aqueous cleavage of the Si-O bond of Si(OH)3-OSO2OH (a cluster model of SiO2 in sulfuric acid) by water, +3 explicit H2O, pure H2O, associative, not the lowest path found / LC-ωPBE-D3(BJ)/SMD//B3LYP-D4 (remark: this method missed its lab check) / overall free-energy barrier ΔG‡ (25 °C, largest climb from the reactants or any earlier minimum): 43.0 kJ/mol
Si(110) with top-site H termination (one H per top Si atom) and 4.8 Br per nm² substituted for H, lateral cell area of 1.25 nm² / r2SCAN+rVV10 / nbb,broken per simulation cell: 0.0
amorphous HfO2, reaction Hf-O + H2 → Hf-H + H-O of one molecule with one Hf-O bond, at one 2.17 Å bond picked as typical, with the attacked Hf bonded to 7 O, and the leaving O to 4 Hf at angles of 101°, 106° and 130° to the bond, with the molecule beside it, before it reacts / r2SCAN+rVV10 (remark: a learned potential made the glass) / Bader atomic charge Q of the attacked hafnium centre: 2.67 e / net Bader charge on the departing O: -1.31 e / atoms-in-molecules (AIM) net charge of the molecule's attacking hydrogen: 0.07 e / net Bader charge on the transferring H: -0.08 e
reaction Ru(cymene)(chd)(g) + 16 O2(g) → Ru(s) + 16 CO2(g) + 11 H2(g), chd: 1,3-cyclohexadiene, cymene: p-cymene / CCSD(T) with measured sublimation enthalpies / ΔH(298 K) of reaction: -66.79 eV
α-cristobalite SiO2(101) surface with 2.4 trimethylsiloxy groups/nm² and 2.4 OH/nm², etch step (*O)Si(CH3)3 + HI(g) → (*O)SiI(CH3)2 + CH4(g) (HI replacing CH3), lateral cell area of 1.63 nm² / ωB97M-V//r2SCAN+rVV10 (remark: not checked against measurements) / reactant adsorption energy before reaction (negative means binding): -0.19 eV / overall reaction energy, separated reactants to separated products: -1.01 eV / energy of the separated products relative to the separated reactants, at the most favourable site found: -1.05 eV / reaction energy to the adsorbed products, referenced to the separated reactants, excluding desorption: -1.23 eV / E_des of the gaseous product: 0.22 eV
reduced-density amorphous InGaZnO4 (ρ = 4.75 g cm⁻³), O atom (bonded to 1 In, 1 Ga and 2 Zn; 3.98 Å from the defect) at interstitial H (charge -1; as H on metal; nearest metals Ga at 1.7 Å, Zn at 1.8 Å, Ga at 3.1 Å, In at 3.4 Å and In at 3.5 Å) / LAK on r2SCAN geometries (remark: such values missed their lab check; a learned potential made the glass; usually not the lowest form at this charge) / nuclear quadrupole coupling constant C_Q of ¹⁷O: -4.15 MHz
oxygen vacancy in amorphous In–Ga–Zn–O (In:Ga:Zn = 2:1:1), 171-atom model no. 1 / HSE06 (relaxed in HSE06) + transition-state theory with r2SCAN prefactors (remark: a learned potential made the glass; not checked against measurements; corrected for the glass's own relaxation) / effective activation energy of defect diffusion, charge state +2, 100 to 400 °C: 1.43 eV / log10 of the frequency factor D0 for diffusion in cm²/s, charge +2, 100–400 °C: -0.5
ordered In0.75Al0.25As (space group P-43m), substitutional silicon impurity at the arsenic site, ordered structure, atoms exchanged with the bulk elements / rev-vdW-DF2 with HSE06 band edges (remark: not checked against measurements) / defect formation enthalpy with the Fermi energy at midgap: 1.54 eV / lowest-formation-energy charge state at midgap: -1 e